At the PBEsol on HSE06 geometries level, a chromium-for-boron substitution in zinc-blende BN (charge 0, spin 3/2, about C2v symmetry, nucleus: B with 4 N at 1.53 to 1.58 Å, 2.66 Å from the atom with the most spin, mean of 4 alike) (remark: the sign means little, as η is near 1) shows a nuclear quadrupole coupling constant of ¹¹B of -0.21 MHz.